When the Ge_2O≡Ge• dangling bond with added NH₂, near the GeO₂/Ge(001) interface (0.8 Å into the Ge from interface 1) is calculated with HISS (remark: one site in one model; the site was built around H, so may be tight; a lower structure may be missing; the passivant also bonds to other atoms; its depth differs with its charge; not checked against measurements), the energy of the passivation reaction with N₂ and H₂ molecules as atom reservoirs, Fermi level at the mid-gap of Ge, exothermic < 0 is -2.05 eV and the E(products) − E(reactants) for passivation by NH₃ yielding 1/2 H₂, with ε_F at germanium midgap is -0.82 eV.
We ran DFT-HSE06 on a Si dangling bond (backed by two O and one Si) with added NH2 near the interface of SiO2 on Si(001) (model 2) (0.9 Å into the amorphous SiO2 from interface 1) (remark: one site in one model; the defect moves or rebonds away from this site; the site was built around H, so may be tight; a lower structure may be missing; its depth differs with its charge; not checked against measurements) and found that its energy of the passivation reaction with N₂ and H₂ molecules as atom reservoirs, Fermi level at the mid-gap of Si, exothermic < 0 is -1.65 eV and its E(products) − E(reactants) for passivation by NH₃ yielding 1/2 H₂, with ε_F at silicon midgap is -0.54 eV.